| formula | case | functional | remark | ε_11^S (static, ⊥ c) | static relative permittivity ε_r along c at constant strain |
|---|---|---|---|---|---|
| GaN (wurtzite), Ca content 4.17% and Sn content 4.17% of cation sites | unstressed, disorder represented by a single Ga44Ca2Sn2N48 quasirandom cell | HSE06 | not checked against measurements | 9.53 | 10.66 |
| Be-substituted wurtzite Zn0.67Mg0.33O (4.17% cation-site substitution) | unstressed, disorder represented by a single Zn30Mg16Be2O48 quasirandom cell | LDA | not checked against measurements | 7.57 | 8.45 |